Calculated properties

| crystal | case | theory | bond order (Wiberg) of the Y–O linkage to the departing fragment | Wiberg bond order of the Y–F bond being formed |
|---|---|---|---|---|
| first transition state in the aqueous cleavage of the Y-O bond of Y(OH)2(H2O)-OSi(OH)3 (a cluster model of a silicate of Y) by HF | 3 further explicit waters, etchant at 1 mol/L, a path on which the metal first binds the new group; at this point: Y-F forms | ωB97M-V/SMD//B3LYP-D4 | 0.60 | 0.12 |